{"formula": "Co6Zn", "sg": "R-3, rhombohedral", "case": "transition: Curie", "xc": "PBE force theorem, mean field", "MFA Curie temperature from force-theorem Jij [K]": 1347}